Crystal; Case; Theory; Remark; Result
subsurface interstitial N under the Si-terminated hexagonal MoSi2(10-11) surface; the most weakly bound atom of an adsorbed layer of 5.6 N atoms/nm² (4 per cell), with the others left on the surface, most stable site up to 2.15 Å deep; rev-vdW-DF2; "the layer reconstructs the surface, and other reconstructions may be lower; metastable, as a structure with another adatom moved lies lower"; "lowest of the three N normal-mode frequencies in a rigid host 415 cm⁻¹; vibrational wavenumber of N in the frozen host (intermediate mode of three) 509 cm⁻¹; largest of the three nitrogen vibration frequencies in the rigid-lattice approximation 816 cm⁻¹"
N penetration TS at TiSi(210) (Si/Ti-terminated); axes b < c < a, the most weakly bound atom of an adsorbed layer of 10.3 N atoms/nm² (10 per cell), with the others left on the surface, between its most stable site up to 2.15 Å deep and that 2.15 to 4.3 Å deep; rev-vdW-DF2; the layer reconstructs the surface, and other reconstructions may be lower; "N local-mode frequency, lower of two normal to the migration path, host frozen 534 cm⁻¹; frequency ν of the stiffer of the two N vibrations perpendicular to the diffusion path, host held fixed 650 cm⁻¹"
transition state of nitrogen in-diffusion at the aluminum-terminated Al₃Ta(110) surface; 4.3 nitrogen adatoms per square nanometer (3 per cell), all left on the surface but the most weakly bound, which is between its best surface site and its best buried site no deeper than 2.15 Å; rev-vdW-DF2; -; "N local-mode frequency, lower of two normal to the migration path, host frozen 418 cm⁻¹; frequency ν of the stiffer of the two N vibrations perpendicular to the diffusion path, host held fixed 621 cm⁻¹"
N penetration TS at Ti₅Si₃(0001) (Si/Ti-terminated); adsorbed N at 4.2 nm⁻² (2/cell), least-bound atom only, rest left on the surface, connecting its best site in the top 2.15 Å with its best site 2.15–4.3 Å into the slab; rev-vdW-DF2; -; "N local-mode frequency, lower of two normal to the migration path, host frozen 546 cm⁻¹; frequency ν of the stiffer of the two N vibrations perpendicular to the diffusion path, host held fixed 609 cm⁻¹"
N penetration TS at NiAl(110) (Al/Ni-terminated); 5.7 nitrogen adatoms per square nanometer (4 per cell), all left on the surface but the most weakly bound, which is between its best surface site and its best buried site no deeper than 2.15 Å; rev-vdW-DF2; -; "N local-mode frequency, lower of two normal to the migration path, host frozen 540 cm⁻¹; frequency ν of the stiffer of the two N vibrations perpendicular to the diffusion path, host held fixed 599 cm⁻¹"
interstitial N in the subsurface region of the Si-terminated C49 TiSi₂(021) surface; axes a < c < b, the most weakly bound atom of an adsorbed layer of 9.8 N atoms/nm² (8 per cell), with the others left on the surface, most stable site up to 2.37 Å deep; rev-vdW-DF2; "the real surface would probably be partly covered by its own adatoms; the layer reconstructs the surface, and other reconstructions may be lower; a whole plane shifted sideways, so it may depend on the slab's size"; "lowest of the three N normal-mode frequencies in a rigid host 338 cm⁻¹; vibrational wavenumber of N in the frozen host (intermediate mode of three) 480 cm⁻¹; largest of the three nitrogen vibration frequencies in the rigid-lattice approximation 671 cm⁻¹"
atomic nitrogen incorporated interstitially just below the (101̄0)-oriented Ru surface; most favorable subsurface site in the top 2.15 Å for the most weakly adsorbed atom at a coverage of 10.1 N atoms per nm² (7 per supercell), the rest left on the surface; rev-vdW-DF2; metastable, as a structure with another adatom moved lies lower; "lowest of the three N normal-mode frequencies in a rigid host 453 cm⁻¹; vibrational wavenumber of N in the frozen host (intermediate mode of three) 499 cm⁻¹; largest of the three nitrogen vibration frequencies in the rigid-lattice approximation 642 cm⁻¹"
subsurface interstitial N under the Al-terminated γ-TiAl(110) surface; indices of the four-atom cell, 1.5 N atoms/nm², most stable site 2.15 to 5 Å deep; rev-vdW-DF2; -; "lowest of the three N normal-mode frequencies in a rigid host 393 cm⁻¹; vibrational wavenumber of N in the frozen host (intermediate mode of three) 563 cm⁻¹; largest of the three nitrogen vibration frequencies in the rigid-lattice approximation 587 cm⁻¹"
N at the transition state for diffusion into the ferromagnetic Co(0001) surface; 4.2 nitrogen adatoms per square nanometer (2 per cell), all left on the surface but the most weakly bound, which is between its best surface site and its best buried site no deeper than 2.15 Å; rev-vdW-DF2; -; "N local-mode frequency, lower of two normal to the migration path, host frozen 743 cm⁻¹; frequency ν of the stiffer of the two N vibrations perpendicular to the diffusion path, host held fixed 810 cm⁻¹"